DFT results

tetragonal RuPdCaSi2 (space group I-4m2) was studied in RPA@r2SCAN, where its heat of formation equals -0.7 eV per atom.
orthorhombic Al4Cu3Ru (space group Cmmm) was studied in r²SCAN, where its heat of formation equals -0.4 eV per atom.
Within MACE-MPA-0 (machine-learned potential), monoclinic ZrSrBaS4 (space group P21/m) is found to have a heat of formation of -1.8 eV per atom.
rhombohedral SbAlF6 (space group R-3) was studied in r²SCAN, where its heat of formation equals -3.1 eV per atom.
Within LAK, tetragonal BaSb2O6 (space group P4/mmm) (remark: doubtful: it includes the strain energy of another functional's geometry) is found to have a heat of formation of -2.0 eV per atom.
PoAlGaTe4 (space group I-4) was studied in r2SCAN+D4, where its heat of formation equals -0.4 eV per atom.
tetragonal AgTiHf (space group P4/nmm) was studied in MS2 (remark: doubtful: it includes the strain energy of another functional's geometry), where its heat of formation equals -0.1 eV per atom.
Within PBEsol+D3, rhombohedral In7P3As4 (space group R3m) (remark: doubtful: it includes the strain energy of another functional's geometry) is found to have a heat of formation of -0.2 eV per atom.
Within GGA-PBEsol, K2CdSnBr6 (space group R3) is found to have a heat of formation of -1.3 eV per atom.
Within r2SCAN+rVV10, TiNbCoAl5 (space group P4/mmm) is found to have a heat of formation of -0.3 eV per atom.
Within GGA-PBEsol, rhombohedral SnCoCl6 (space group R-3) is found to have a heat of formation of -0.8 eV per atom.
Within r²SCAN, tetragonal SnInNi (space group I4/mmm) is found to have a heat of formation of -0.1 eV per atom.
Within r²SCAN, trigonal HgCd3S2Te2 (space group P3m1) is found to have a heat of formation of -0.5 eV per atom.
Within HSE, orthorhombic In3GaP3Bi (space group Pmm2) (remark: doubtful: it includes the strain energy of another functional's geometry) is found to have a heat of formation of -0.2 eV per atom.
hexagonal Ga2Cu4ZrSc (space group P-6m2) was studied in GGA-PBEsol, where its heat of formation equals -0.4 eV per atom.
monoclinic BiZn2Ba4AsSb2 (space group Pm) was studied in GGA-PBEsol, where its heat of formation equals -0.8 eV per atom.